Simulation summary

YNaSe2 (space group No. 166) | r2SCAN+rVV10 | electron density-of-states effective mass 1.35 m_e | effective electron mass mn* in the direction of lowest mass 0.47 m_e | electron effective mass in the heaviest direction 0.68 m_e | CB to CB+1 separation ΔE at the CBM k-point 2.80 eV | hole density-of-states effective mass 1.56 m_e | hole effective mass in the lightest direction 0.62 m_e
TaSr2SbO6 (space group No. 14) | r2SCAN | electron density-of-states effective mass 0.55 m_e | effective electron mass mn* in the direction of lowest mass 0.48 m_e | electron effective mass in the heaviest direction 0.78 m_e | CB to CB+1 separation ΔE at the CBM k-point 0.15 eV | hole density-of-states effective mass 0.76 m_e | hole effective mass in the lightest direction 0.37 m_e
CrAgTe2 (space group No. 160) | r2SCAN+rVV10 | electron density-of-states effective mass 4.44 m_e | effective electron mass mn* in the direction of lowest mass 0.89 m_e | electron effective mass in the heaviest direction 3.86 m_e | CB to CB+1 separation ΔE at the CBM k-point 0.61 eV | hole density-of-states effective mass 0.83 m_e | hole effective mass in the lightest direction 0.43 m_e
SrH2 (space group No. 225) | r2SCAN+rVV10 | electron density-of-states effective mass 1.19 m_e | effective electron mass mn* in the direction of lowest mass 0.51 m_e | electron effective mass in the heaviest direction 0.51 m_e | CB to CB+1 separation ΔE at the CBM k-point 5.00 eV | hole density-of-states effective mass 0.37 m_e | hole effective mass in the lightest direction 0.38 m_e
ThNI (space group No. 129) | r2SCAN+rVV10 | electron density-of-states effective mass 1.06 m_e | effective electron mass mn* in the direction of lowest mass 0.56 m_e | electron effective mass in the heaviest direction 6.13 m_e | CB to CB+1 separation ΔE at the CBM k-point 0.64 eV | hole density-of-states effective mass 5.02 m_e | hole effective mass in the lightest direction 0.89 m_e
ZrCdO3 (space group No. 161) | r2SCAN+rVV10 | electron density-of-states effective mass 0.43 m_e | effective electron mass mn* in the direction of lowest mass 0.41 m_e | electron effective mass in the heaviest direction 0.50 m_e | CB to CB+1 separation ΔE at the CBM k-point 1.60 eV | hole density-of-states effective mass 5.44 m_e | hole effective mass in the lightest direction 2.78 m_e
glaserite-type Tl2MoO4 (space group P-3m1) | r2SCAN | electron density-of-states effective mass 5.59 m_e | effective electron mass mn* in the direction of lowest mass 1.42 m_e | electron effective mass in the heaviest direction 2.88 m_e | CB to CB+1 separation ΔE at the CBM k-point 0.52 eV | hole density-of-states effective mass 4.08 m_e | hole effective mass in the lightest direction 1.49 m_e
HgCaBr4 (space group No. 12) | r2SCAN+rVV10 | electron density-of-states effective mass 0.38 m_e | effective electron mass mn* in the direction of lowest mass 0.32 m_e | electron effective mass in the heaviest direction 0.54 m_e | CB to CB+1 separation ΔE at the CBM k-point 3.14 eV | hole density-of-states effective mass 6.19 m_e | hole effective mass in the lightest direction 1.48 m_e
MnSbS2Br (space group No. 12) | r2SCAN+rVV10 | electron density-of-states effective mass 1.51 m_e | effective electron mass mn* in the direction of lowest mass 0.22 m_e | electron effective mass in the heaviest direction 5.84 m_e | CB to CB+1 separation ΔE at the CBM k-point 0.69 eV | hole density-of-states effective mass 1.95 m_e | hole effective mass in the lightest direction 0.54 m_e
Ag2BaS2 (space group No. 164) | r2SCAN+rVV10 | electron density-of-states effective mass 0.21 m_e | effective electron mass mn* in the direction of lowest mass 0.21 m_e | electron effective mass in the heaviest direction 0.24 m_e | CB to CB+1 separation ΔE at the CBM k-point 1.78 eV | hole density-of-states effective mass 1.53 m_e | hole effective mass in the lightest direction 0.69 m_e
Sr5Sb2O2 (space group Pbam) | r2SCAN+rVV10 | electron density-of-states effective mass 0.43 m_e | effective electron mass mn* in the direction of lowest mass 0.31 m_e | electron effective mass in the heaviest direction 0.83 m_e | CB to CB+1 separation ΔE at the CBM k-point 0.13 eV | hole density-of-states effective mass 0.55 m_e | hole effective mass in the lightest direction 0.15 m_e
KTaO3 (space group Pm-3m) | r2SCAN | electron density-of-states effective mass 1.78 m_e | effective electron mass mn* in the direction of lowest mass 0.46 m_e | electron effective mass in the heaviest direction 0.46 m_e | CB to CB+1 separation ΔE at the CBM k-point 0.00 eV | hole density-of-states effective mass 7.62 m_e | hole effective mass in the lightest direction 2.02 m_e; vs observed: electron mass = 0.8 m_e (perovskite, density-of-states, Seebeck coefficient)
Ge4Se3S (space group Pm) | r2SCAN+rVV10 | electron density-of-states effective mass 0.77 m_e | effective electron mass mn* in the direction of lowest mass 0.13 m_e | electron effective mass in the heaviest direction 1.01 m_e | CB to CB+1 separation ΔE at the CBM k-point 1.30 eV | hole density-of-states effective mass 1.39 m_e | hole effective mass in the lightest direction 0.69 m_e
SnSr3S4 (space group No. 160) | r2SCAN | electron density-of-states effective mass 0.86 m_e | effective electron mass mn* in the direction of lowest mass 0.41 m_e | electron effective mass in the heaviest direction 0.50 m_e | CB to CB+1 separation ΔE at the CBM k-point 0.09 eV | hole density-of-states effective mass 0.21 m_e | hole effective mass in the lightest direction 0.20 m_e
tetragonal perovskite SnSrO3 | r2SCAN | electron density-of-states effective mass 0.30 m_e | effective electron mass mn* in the direction of lowest mass 0.28 m_e | electron effective mass in the heaviest direction 0.32 m_e | CB to CB+1 separation ΔE at the CBM k-point 3.56 eV | hole density-of-states effective mass 8.76 m_e | hole effective mass in the lightest direction 1.26 m_e
AgI (space group Fm-3m) | r2SCAN+rVV10 | electron density-of-states effective mass 0.60 m_e | effective electron mass mn* in the direction of lowest mass 0.28 m_e | electron effective mass in the heaviest direction 0.28 m_e | CB to CB+1 separation ΔE at the CBM k-point 4.73 eV | hole density-of-states effective mass 4.68 m_e | hole effective mass in the lightest direction 0.50 m_e; vs observed: AgI (phase not stated): electron mass = 0.53 m_e (weighted average over directions)